crystal; symmetry; case; method; remark; result
monoclinic ZrO2; P21/c; Co on Zr's site, net spin 5 μB at charge +2 and 4 μB at charge +1; DD-r2SCAN; "the same atoms are lower as another defect; the spin is unsure; such values missed their lab check"; vertical luminescence energy for conduction-band electron capture, initial defect charge +2 3.92 eV
baddeleyite-type hafnium oxide; -; C substituting for O, O site with 3 Hf ligands, mean bond length 2.08 Å, net spin moment 1 μB when the charge is +1 and 0 μB when it is 0, metastable geometry at charge 0; HISS; "it has rearranged away from the named sites; one charge is never the lowest (negative U); the host also self-traps holes; such values missed their lab check"; "vertical optical emission energy, defect to valence band, charge 0 before capture 2.54 eV; vertical optical ionization energy, hole to the valence band, initial charge state +1 5.59 eV"
diamond cubic Si; Fd-3m; Se on Si's site next to Se on Si's site, net spin 0 μB at charge +2 and 1 μB at charge +1; HSE06; such energies were too low in their lab check; "vertical luminescence energy for conduction-band electron capture, initial defect charge +2 0.36 eV; E_opt (vertical), electron photoionization to the conduction band from charge +1 0.40 eV; vertical optical emission energy, defect to valence band, charge +1 before capture 0.73 eV; vertical optical ionization energy, hole to the valence band, initial charge state +2 0.78 eV"
low quartz (silica); -; Ir at an interstitial site, spin magnetic moments of 2 and 1 μB in charge states +1 and 0, respectively, metastable in charge state +1; HSE06; such energies were too low in their lab check; "vertical luminescence energy for conduction-band electron capture, initial defect charge +1 1.85 eV; E_opt (vertical), electron photoionization to the conduction band from charge 0 5.60 eV; vertical optical emission energy, defect to valence band, charge 0 before capture 2.22 eV; vertical optical ionization energy, hole to the valence band, initial charge state +1 5.97 eV"
wurtzite zinc oxide; P6_3mc, #186; Zn vacancy, M_tot = 2 μ_B at q = 0, M_tot = 1 μ_B at q = -1; r2SCAN; such energies were too low in their lab check; "vertical luminescence energy for conduction-band electron capture, initial defect charge 0 0.82 eV; vertical optical ionization energy, hole to the valence band, initial charge state 0 0.44 eV"
wurtzite GaN; P63mc; Ge on N's site, net spin 1 μB at charge 0 and 0 μB at charge -1; DD-r2SCAN; such values missed their lab check; "vertical luminescence energy for conduction-band electron capture, initial defect charge 0 1.05 eV; E_opt (vertical), electron photoionization to the conduction band from charge -1 2.15 eV; vertical optical emission energy, defect to valence band, charge -1 before capture 1.54 eV; vertical optical ionization energy, hole to the valence band, initial charge state 0 2.64 eV"
β-silicon nitride; -; Ag substituting for Si, M_tot = 4 μ_B at q = +1, M_tot = 3 μ_B at q = 0; HISS; "the spin is unsure; such values missed their lab check"; "vertical luminescence energy for conduction-band electron capture, initial defect charge +1 5.22 eV; E_opt (vertical), electron photoionization to the conduction band from charge 0 6.61 eV; vertical optical ionization energy, hole to the valence band, initial charge state +1 1.41 eV"
4H-silicon carbide; -; Pt substituting for Si, hexagonal Si site, spin moment 0 μB in charge state +2 and 1 μB in charge state +1; DD-r2SCAN; such values missed their lab check; "vertical luminescence energy for conduction-band electron capture, initial defect charge +2 2.51 eV; E_opt (vertical), electron photoionization to the conduction band from charge +1 3.09 eV; vertical optical emission energy, defect to valence band, charge +1 before capture 0.41 eV; vertical optical ionization energy, hole to the valence band, initial charge state +2 0.99 eV"
alpha-alumina; -; Ir substituting for Al, M_tot = 2 μ_B at q = +2, M_tot = 1 μ_B at q = +1; r2SCAN; such energies were too low in their lab check; "vertical luminescence energy for conduction-band electron capture, initial defect charge +2 5.63 eV; vertical optical ionization energy, hole to the valence band, initial charge state +2 1.52 eV"
HfZrO4; Pc; Pt on Hf's site, net spin 0 μB at charge 0 and 1 μB at charge -1; r2SCAN; such energies were too low in their lab check; "vertical luminescence energy for conduction-band electron capture, initial defect charge 0 0.69 eV; E_opt (vertical), electron photoionization to the conduction band from charge -1 3.70 eV"
diamond-cubic germanium; -; pair made of a single vacancy and substitutional N, M_tot = 0 μ_B at q = -1, M_tot = 1 μ_B at q = -2; HSE06; "the spin is unsure; depends on the cell's size; such energies were too low in their lab check"; "vertical luminescence energy for conduction-band electron capture, initial defect charge -1 0.25 eV; E_opt (vertical), electron photoionization to the conduction band from charge -2 0.43 eV; vertical optical emission energy, defect to valence band, charge -2 before capture 0.36 eV; vertical optical ionization energy, hole to the valence band, initial charge state -1 0.54 eV"
β-gallium oxide; C2/m, #12; Ag substituting for Ga, Ga site in a shell of 6 O, mean radius 2.00 Å, charge states +1 and 0 with net moments of 1 μB and 2 μB respectively; HISS; such values missed their lab check; "vertical luminescence energy for conduction-band electron capture, initial defect charge +1 2.84 eV; E_opt (vertical), electron photoionization to the conduction band from charge 0 5.04 eV"
zinc-blende SiGe; -; C at an interstitial site, ordered alloy, total magnetic moment 0 μB for q = 0 and 1 μB for q = -1; HISS; such values missed their lab check; "vertical luminescence energy for conduction-band electron capture, initial defect charge 0 0.23 eV; E_opt (vertical), electron photoionization to the conduction band from charge -1 0.45 eV; vertical optical emission energy, defect to valence band, charge -1 before capture 0.91 eV; vertical optical ionization energy, hole to the valence band, initial charge state 0 1.12 eV"